AlN:Se (P63mc, [Se] = 1.3×10²¹ cm⁻³, 2.78% of N sites) (periodic array of neutral dopants, at the undoped r2SCAN lattice, site symmetry m, no spin-orbit coupling) was studied in TASK on r2SCAN geometries (remark: not checked against measurements), where its magnetic moment per dopant atom equals 1 Bohr magnetons, its site-projected magnetic moment of Se equals 0.00 Bohr magnetons and its magnetic moment μNN on the neighbors of Se equals 0.14 Bohr magnetons.